[optB86b-vdW] PdRh2La2(1 0 0) slab (P4/mbm), d_slab = 11.0 Å: work function Φ = 3.34 eV
[HSE06] ZnCuMg4, slab model of the (100) surface, film thickness ~13 Å: work function Φ = 3.43 eV
[MVS] FeB-type titanium monoboride(1 1 0) slab, d_slab = 6.8 Å: work function Φ = 3.87 eV
[TASK] Ir2RhTe6(1 1 0) slab (C2/m), d_slab = 7.9 Å: work function Φ = 4.90 eV
[HSE06] NbRhNi (Amm2), (100) surface, 13.5 Å film: work function Φ = 4.43 eV
[r²SCAN] Fe3Si4(0 0 1) slab (C2/m), d_slab = 4.4 Å (remark: doubtful): work function Φ = 4.26 eV
[r2SCAN+rVV10] Zn4Cu2Mg(10-11) slab (R-3m), d_slab = 10.8 Å (remark: doubtful: the cells may differ in a second way, such as a distortion that only some of them made, so their differences needn't come from the stated change): work function Φ = 4.31 eV
[HSE06] AlCoIrTi(1 1 0) slab (P4mm), d_slab = 10.6 Å: work function Φ = 4.64 eV
[N12-SX] TaTi2, slab model of the (10-11) surface, ~9 Å thick, outermost Ti replaced by Zr: work function Φ = 4.22 eV
[BEEF-vdW] Ba7Sr4Ca (P-3m1), (10-10) surface, 17.5 Å film: work function Φ = 2.54 eV
[LDA] V7Si (I4/mmm), (100) surface, 10.5 Å film: work function Φ = 4.98 eV
[HSE12s] AuSrAs(11-20) slab (P-6m2), d_slab = 11.0 Å (remark: doubtful: this k-mesh is coarse for a metal): work function Φ = 3.69 eV
[r²SCAN] CuRh3Ti2(10-10) slab (P-3m1), d_slab = 3.7 Å: work function Φ = 4.24 eV
[HSE06] VTe5, two-dimensional crystal: work function Φ = 4.33 eV
[PBEsol] In4MgSr5, slab model of the (110) surface, ~9 Å thick, outermost In replaced by Ga: work function Φ = 3.08 eV
[r2SCAN+SOC] Al2CuRu(1 1 0) slab (Fm-3m), d_slab = 6.3 Å: work function Φ = 4.79 eV